{"formula": "gas-phase dissociative electron attachment e⁻ + Ru(OMe)2 → Ru(OMe)⁻ + OCH3", "xc": "B2GP-PLYP-D3(BJ)//ωB97X-D3(BJ)", "remark": "not checked against measurements; a ground state's spin is unsure", "thermodynamic threshold (T = 0 K) [eV]": 2.56}
{"formula": "NiSi2 (nickel disilicide)", "sg": "Fm-3m, #225", "case": "(221) surface plane, outer planes as cut: Si2/Ni/Si2/Ni at depths of 0.0/0.5/0.9/1.4 Å", "xc": "optB88-vdW//rev-vdW-DF2", "remark": "not checked against measurements", "work function [eV]": 5.03, "lab value": "NiSi2 (Fm-3m): work function = 5.03 eV"}
{"formula": "reaction Ir(C2H4)2Cp(g) + 5/4 CH3OH(g) → Ir(s) + 9/2 C2H4(g) + 5/4 CO(g)", "xc": "ωB97M-V with measured sublimation enthalpies", "remark": "this method missed its lab check", "ΔH_rxn(298 K) [eV]": 1.29}
{"formula": "a-InGaZnO4 cooled at a rate of 270 × 10¹² K/s", "case": "Ga atom (bonded to 4 O at 1.81 to 1.91 Å) (the higher in coupling of 2 such), undefected host, quenched structure no. 6", "xc": "HSE06 on r2SCAN geometries", "remark": "such values missed their lab check; a learned potential made the glass", "⁷¹Ga quadrupole coupling constant (C_Q) [MHz]": 19.1}
{"formula": "Si–Si bond cleavage in the SiGe cluster model SiH2(OH)-Si(SiH3)2GeH3 by OH⁻ in aqueous solution", "case": "3 added explicit waters, c(etchant) = 1 mol/L, along the associative path", "xc": "ωB97M-V/SMD//B3LYP-D4", "remark": "this method missed its lab check", "Gibbs free energy change from the separated reactants to the product complex at 25 °C [kJ/mol]": -95.1}
{"formula": "single Cu adatom at an A-type step on Cu(111) with Si in every other edge site", "xc": "GGA-PBEsol", "remark": "the added element's arrangement is assumed", "step attachment energy at the ascending step edge, relative to the terrace (negative if bound to the step) [eV]": -0.765}
{"formula": "hydroxyl-terminated α-Al2O3(0001) at a bridging OH coverage of 15.3 nm⁻²", "case": "Al atom (bonded to Cl, and to O of the surface) of intact adsorbed AlCl, θ = 0.73 nm⁻²", "xc": "PBEsol ΔSCF on r2SCAN+rVV10 geometries", "remark": "its lab check passed, but had no case like this; partly dissociated, with a bond stretched by over 18%", "Al 2p3/2 chemical shift referenced to the substrate's own Al 2p3/2 line [eV]": 0.25}
{"formula": "product complex of the gas-phase ligand exchange Ni(tmeda)Cl2 + AlH3 → NiH(tmeda)Cl + AlH2Cl", "case": "triplet; tmeda: tetramethylethylenediamine", "xc": "ωB97M-V//ωB97X-D3(BJ)", "remark": "not checked against measurements", "enthalpy relative to the separated reactants at 298 K [kJ/mol]": -143.4}